Calculated properties

- TaCo in Pm-3m, on the lattice of VCo: DFT-PBEsol electronic density of states near the Fermi level (within about 0.2 eV) 1.272 states/eV per atom, average electron speed at the Fermi level 4.322 10⁵ m/s, max. atomic spin moment m_s 0.000 Bohr magnetons
- C54 Si2Ti in Fddd, no. 70: optPBE-vdW electronic density of states near the Fermi level (within about 0.2 eV) 0.382 states/eV per atom
- orthorhombic PtTa in Amm2, no. 38: DFT (r2SCAN) electronic density of states near the Fermi level (within about 0.2 eV) 0.739 states/eV per atom
- cubic CdRh in P213, no. 198, on the lattice of RhSn: MS-B86bl electronic density of states near the Fermi level (within about 0.2 eV) 0.952 states/eV per atom
- orthorhombic AlOSc3 in Pmmm, no. 47, on the lattice of Sc3InO: MS2 electronic density of states near the Fermi level (within about 0.2 eV) 0.535 states/eV per atom
- La3RuZn2 in P4/mmm: rev-vdW-DF2 electronic density of states near the Fermi level (within about 0.2 eV) 1.133 states/eV per atom
- hexagonal SiTa in P-6m2, no. 187, on the lattice of TaAs: DFT-PBEsol electronic density of states near the Fermi level (within about 0.2 eV) 1.097 states/eV per atom, average electron speed at the Fermi level 2.904 10⁵ m/s
- Ti3Zn2Ga in P4/mmm, +1.5% biaxial strain in the (001) plane, other dimensions held: r2SCAN+SOC electronic density of states near the Fermi level (within about 0.2 eV) 0.927 states/eV per atom, strain energy E_s 5.452 meV atom⁻¹, mean in-plane stress σ_∥ (positive = tensile) 3.582 GPa
- hexagonal Lu in P63/mmc, no. 194: SG4 electronic density of states near the Fermi level (within about 0.2 eV) 1.672 states/eV per atom, average electron speed at the Fermi level 2.992 10⁵ m/s
- HfAuMg2 in F-43m: SCAN electronic density of states near the Fermi level (within about 0.2 eV) 0.432 states/eV per atom
- Nb2B in R-3m: DFT (r2SCAN) electronic density of states near the Fermi level (within about 0.2 eV) 0.973 states/eV per atom
- A15 Cr3Si, -1% biaxial strain in the (111) plane: OFR2 electronic density of states near the Fermi level (within about 0.2 eV) 0.662 states/eV per atom, strain energy E_s 3.752 meV atom⁻¹, mean in-plane stress σ_∥ (positive = tensile) -5.543 GPa
- cubic Cu3PS4 in P-43m, no. 215: vdW-DF3-opt1 electronic density of states near the Fermi level (within about 0.2 eV) 0.191 states/eV per atom
- tetragonal LaNi4Zn2 in I4/mmm, no. 139: DFT (LDA) electronic density of states near the Fermi level (within about 0.2 eV) 0.651 states/eV per atom
- SrPdSb in P63/mmc: DFT (LDA) electronic density of states near the Fermi level (within about 0.2 eV) 0.821 states/eV per atom
- orthorhombic CHfNNb in Pmma, no. 51: DFT-PBEsol electronic density of states near the Fermi level (within about 0.2 eV) 0.302 states/eV per atom, modulus of rigidity (Hill average) 158.0 GPa, aggregate Young's modulus Y (VRH) 399.8 GPa, Poisson's ratio (Voigt–Reuss–Hill average) 0.265, speed of sound (longitudinal, polycrystalline) 6.715 km/s, aggregate shear-wave velocity V_S 3.798 km/s
- tetragonal IrTi5 in P4/mmm, no. 123: vdW-DF-cx electronic density of states near the Fermi level (within about 0.2 eV) 1.246 states/eV per atom
- tetragonal Ag2MgSc3 in P4/mmm, no. 123, on the lattice of MgSc3Pd2: hybrid DFT (HSE06) electronic density of states near the Fermi level (within about 0.2 eV) 0.615 states/eV per atom
- β-W, -1.5% biaxial strain in the (001) plane: hybrid DFT (HSE06) electronic density of states near the Fermi level (within about 0.2 eV) 0.260 states/eV per atom, strain energy E_s 17.05 meV atom⁻¹, mean in-plane stress σ_∥ (positive = tensile) -11.73 GPa
- Mg2YFe2 in I4/mmm: hybrid DFT (HSE06) electronic density of states near the Fermi level (within about 0.2 eV) 0.557 states/eV per atom, spin polarisation in the vicinity of the Fermi level -10.35 %, max. atomic spin moment m_s 3.050 Bohr magnetons